DFT results

Calculations on a freestanding sheet of monoclinic ordered MoS1.5Te0.5 (P2/m) (3L) with r2SCAN+D3(BJ)+SOC (remark: doubtful) yield a conduction band minimum below the vacuum level of 4.80 eV. With HSE06 hybrid DFT, we obtain for the (110) surface of Sr2V2O7 (C2/m) (17.6 Å film) a conduction band minimum below the vacuum level of 2.28 eV. Calculations on monoclinic Pb4SnSSe4(110) (C2/m) (8.1 Å thick film) with HSE06 hybrid DFT yield a conduction band minimum below the vacuum level of 3.43 eV. Calculations on monoclinic ordered Ga0.2Al0.8P0.8As0.2(010) (Cm) (7.8 Å thick film) with DFT (PBEsol) yield a conduction band minimum below the vacuum level of 4.41 eV. With DFT-LDA, we obtain for the (100) surface of ScBiO3 (Pnma) (11.7 Å film) a conduction band minimum below the vacuum level of 3.67 eV. Calculations on the (010) surface of Sr4SSe3 (P2/c) (8.7 Å film) with DFT (PBEsol) yield a conduction band minimum below the vacuum level of 2.24 eV. Calculations on the (010) surface of Sc2Zr2O7 (C2/m) (13.3 Å film) with HSE06 hybrid DFT yield a conduction band minimum below the vacuum level of 2.33 eV. With DFT (PBEsol), we obtain for a freestanding sheet of ordered W0.5Mo0.5STe (remark: doubtful) a conduction band minimum below the vacuum level of 3.27 eV. Calculations on a sheet of RhNbSe2Te2 (Pm) (1 layer) with DFT-LDA (remark: doubtful) yield a conduction band minimum below the vacuum level of 5.04 eV. With HSE06 hybrid DFT, we obtain for orthorhombic Sr2Zn3O5(010) (Immm) (4.2 Å thick film) a conduction band minimum below the vacuum level of 2.45 eV. Calculations on the (101) surface of Ba3Lu2O6 (I4/mmm) (12.6 Å film) with r2SCAN+rVV10 yield a conduction band minimum below the vacuum level of 1.20 eV. With HSE06 hybrid DFT, we obtain for orthorhombic BaMgO2(001) (Pnma) (12.0 Å thick film) a conduction band minimum below the vacuum level of 1.46 eV. Calculations on a freestanding sheet of rhombohedral In2S2Se (R-3m) (2L) with r2SCAN+D4 (remark: doubtful: the cells may differ in a second way, such as a distortion that only some of them made, so their differences needn't come from the stated change) yield a conduction band minimum below the vacuum level of 5.51 eV. With HSE06+D3, we obtain for a freestanding sheet of monoclinic BiIn2Sb3Te9 (Cm) (1 ML) a conduction band minimum below the vacuum level of 4.68 eV. With DFT (PBEsol), we obtain for trigonal LaYCu2O4(11-20) (P-3m1) (7.3 Å thick film) a conduction band minimum below the vacuum level of 1.73 eV. Calculations on trigonal CdZn2Se3(10-10) (P31m) (12.2 Å thick film) with HSE12s+SOC yield a conduction band minimum below the vacuum level of 3.74 eV. Calculations on orthorhombic SrCaMgP2(110) (Cmc2_1) (8.2 Å thick film) with DFT-LDA yield a conduction band minimum below the vacuum level of 2.45 eV. Calculations on a neutral vacancy on the Se sublattice (site 1 of 2) in a sheet of NbSe2I2 (periodic cell with 30 atoms) with HSE12 (remark: doubtful) yield a conduction band minimum below the vacuum level of 3.64 eV. With HSE06 hybrid DFT, we obtain for the (10-10) surface of Pb5SnS4Se2 (P-3m1) (3.6 Å film) a conduction band minimum below the vacuum level of 3.54 eV. Calculations on monoclinic Cs2Tl3Cl5(100) (C2/m) (6.7 Å thick film) with HSE06 hybrid DFT yield a conduction band minimum below the vacuum level of 1.74 eV. With HISS, we obtain for the (110) surface of MnO2 (I4/m) (20.6 Å film) (remark: not the ground state) a conduction band minimum below the vacuum level of 6.96 eV. In the lab, MnO2 (β, P42/mnm) shows an electron affinity of 5.29 eV (pyrolytic, high vacuum after heat treatment). Calculations on orthorhombic Al2VO5(001) (Cmcm) (4.8 Å thick film) with HSE06 hybrid DFT yield a conduction band minimum below the vacuum level of 3.23 eV. With r2SCAN+D3(BJ), we obtain for orthorhombic CaAg2SiSe4(100) (I222) (14.1 Å thick film) a conduction band minimum below the vacuum level of 4.29 eV. With mTASK, we obtain for trigonal MgPbSnSe3(11-20) (P3m1) (4.1 Å thick film) a conduction band minimum below the vacuum level of 1.90 eV.